Computed values

Crystal & Symmetry & Functional & Hill shear modulus [GPa] & Hill-averaged Young's modulus [GPa] & Elastic stiffness constant C11 [GPa] & Elastic stiffness constant C12 [GPa] & Elastic stiffness constant C13 [GPa] & Elastic stiffness constant C33 [GPa] \\
\hline
MnSiAl2 & I4/mmm & MACE-MPA-0 (machine-learned potential) & 71.46 & 176.1 & 193.9 & 101.8 & 37.60 & 244.3 \\